Calculated properties

Calculations on subsurface interstitial S under the Cu(100) surface (1.7 S atoms/nm², most stable site 2.15 to 4.3 Å deep) with rev-vdW-DF2 yield a lowest of the three S normal-mode frequencies in a rigid host of 326 cm^-1, a ν_mid(S) (middle of 3 modes, fixed host) of 329 cm^-1 and a frozen-host frequency of the hardest of the three vibrational modes of the sulfur atom of 350 cm^-1.
Calculations on an additional S atom in a-WSi2 (in one cell, at the most stable site, with nearby atoms Si 2.19, Si 2.36, Si 2.36, W 2.47 Å away) with r²SCAN (remark: a most stable site has a host atom moved to another place, and a lower one may have been missed; a learned potential made the glass) yield a lowest of the three normal-mode frequencies of sulfur in a rigid host of 275 cm^-1, a ν_2 of S (fixed host, ν_1 ≤ ν_2 ≤ ν_3) of 298 cm^-1 and a S vib. freq. (highest of 3, fixed host) of 357 cm^-1.